Co6Ge5 (C2/m) was studied in DFT-r2SCAN, where its total magnetic moment per atom equals 0.2 Bohr magnetons per atom.